{"formula": "monoclinic InGaZnO₄", "sg": "P2/m", "case": "tin–vacancy defect pair (Sn_Ga–V_Zn), Ga and Zn ordered in rows, charge 0, spin 1/2, about C1 symmetry, nucleus: In with 6 O at 2.13 to 2.21 Å, 2.2 Å from the atom with the most spin", "xc": "PBEsol on HSE06 geometries", "remark": "this charge is never the stable one; the isotropic part lacks core polarization", "isotropic hyperfine coupling constant a_iso for ¹¹⁵In [MHz]": -114, "axial component of the ¹¹⁵In hyperfine tensor, (A∥ − a_iso)/2 [MHz]": -0.85}
{"formula": "OH-terminated amorphous SiO₂ (4.1 OH nm⁻²)", "case": "reaction O-H* + HfCl4 → O-HfCl3* + HCl at a full inhibitor layer of (dimethylamino)trimethylsilane (bound by SiMe3(NMe2) + H* → SiC3H9* + C2H7N; 2.8 per nm²), 1.45 nm² slab cell, gas phase at 10 Pa", "xc": "transition-state theory on HSE06-D3(BJ)//r2SCAN+rVV10", "remark": "not checked against measurements; one patch of a glass that a learned potential made; the slab has a lower form; with estimated vibrations", "log10(r_net / s⁻¹) per site at 150 °C, competing reactions neglected": -9.8, "log10(r_net / s⁻¹) per site at 250 °C, competing reactions neglected": -8.1, "log10(r_net / s⁻¹) per site at 350 °C, competing reactions neglected": -7.0}
{"formula": "hydroxylated monoclinic HfO2(-111), with 2.3 terminal OH, 2.3 bridging OH and 2.3 H2O per nm²", "case": "band of the torsion of OH bonded to Hf (3 modes per cell), 1.3 nm² cell", "xc": "r2SCAN+rVV10", "remark": "such values missed their lab check in r2SCAN+rVV10", "harmonic band position averaged over modes with intensities as weights [1/cm]": 574, "harmonic frequency of the deuterated isotopologue (D replacing H) [1/cm]": 422}